Calculated properties

When the Si-Si bond of the SiGe cluster model Si(OH)$_{3}$-Si(SiH$_{3}$)(GeH$_{3}$)$_{2}$ undergoing oxidation by peroxyacetic acid in aqueous solution (3 extra explicit H2O, [etchant] = 1 M, multistep oxidation pathway) is calculated with LC-ωPBE-D3(BJ)/SMD//B3LYP-D4 (remark: this method missed its lab check; in ωB97M-V/SMD it lies below a neighboring minimum, so is no barrier from that side), the Gibbs free energy of the second transition state (H transfer) relative to the separated reactants at 25 °C is 60.2 kJ mol⁻¹. When NH$_{3}$* + O* → NH$_{2}$* + OH* on Rh(100) is calculated with r²SCAN+rVV10//rev-vdW-DF2 (remark: not checked against measurements), the reaction energy with each species adsorbed separately is -0.25 eV. When the etch step *Ti + *I → TiI(g) (the Ti is an adatom, and takes I from the terrace) on Ti(0001) with 0.8×10¹⁴ cm⁻² I adsorbed on the terrace (simulation cell with a 1.19 nm² cross-section parallel to the surface) is calculated with r²SCAN+rVV10 (remark: not checked against measurements; r2SCAN+rVV10's magnetism here may be an artefact), the reaction energy to the adsorbed products, before desorption is -0.12 eV. When an In atom (neighbours O at 2.07, 2.11, 2.11, 2.18 and 2.31 Å; nearest metal In at 3.27 Å; 2.18 Å from the defect) at an O vacancy (charge +2; the missing O was bonded to 3 In and 1 Zn; nearest metals In at 2.2 Å, In at 2.4 Å, In at 2.4 Å, Zn at 2.9 Å and Ga at 3.5 Å) in In-Ga-Zn oxide (amorphous, 2:1:1 metal atomic ratio) is calculated with LAK on r²SCAN geometries (remark: such values missed their lab check, which had only other elements; a learned potential made the glass; includes a lasting rearrangement of the glass), the QCC C_Q for In-115 is -268 MHz and the η (EFG) is 0.73. When an O atom (of a hydroxyl; neighbours Zn at 1.92 Å (which has 4 O), Zn at 2.01 Å (4 O), Zn at 2.09 Å (5 O); H at 1.038 Å; 1.04 Å from the defect) at interstitial H (charge -1; as a hydroxyl; nearest metals Zn at 2.2 Å, Zn at 2.4 Å, Zn at 2.4 Å, Zn at 2.5 Å and Zn at 2.6 Å) in non-crystalline Ga-Zn oxide of metal composition Ga:Zn = 1:2 is calculated with HSE06 ΔSCF on r²SCAN geometries (remark: a learned potential made the glass; metals trap two of the electrons, and in HSE06 such forms are almost never as stable as charge +1; includes a lasting rearrangement of the glass; without the cell's charged background, about 0.2 eV higher per unit of positive charge), the O 1s core-level binding energy shift relative to the O average in the defect-free film is 0.74 eV. When BH adsorbed on the Pt(111) surface is calculated with rev-vdW-DF2, the shortest B-Pt distance (adsorbate B, surface Pt) is 2.08 angstrom and the B–H bond length in the adsorbate is 1.20 angstrom. When the Hf$_{\mathrm{Ge}}$–N$_{\mathrm{O}}$ center in α-quartz germanium oxide (charge +1, spin 1, about C1 symmetry, nucleus: O with 1 Ge at 1.74 Å and 1 Hf at 1.92 Å, 2.76 Å from the atom with the most spin) is calculated with HSE06 hybrid DFT, the integrated p spin density inside the atomic PAW sphere is 0.033 electrons. When Be solute at the Σ3 (111)[1$\bar{1}$0] STGB in fcc Cu (replacing Cu at the grain-boundary plane, solute density 1/0.66 nm⁻²) is calculated with r2SCAN meta-GGA (remark: this method missed its lab check), the segregation energy relative to a substitutional site in bulk Cu (negative = favorable segregation) is -0.01 eV.